First-principles data

We ran r2SCAN meta-GGA on AgSnO(AsO4) in C2/c (at 300 K) and found that its cubic-to-harmonic force ratio in percent at classical thermal displacements is 16, its four-phonon share of heat-carrying phonon scattering in per cent is 19 and its wave-like tunneling share of κ_L in percent is 19.